DFT results

When a near-interface C_O defect in a-Al2O3/In2O3(001) (bixbyite) (in the bixbyite In2O3 region, d = 2.5 Å from interface 1) is calculated with HISS (remark: one site in one model; the defect moves or rebonds away from this site; includes a wider rearrangement of the stack; an unsure charge correction; the same calculation in HSE06 missed its lab check), the ε(+6/+2) above EV of bixbyite In2O3 is 2.78 eV.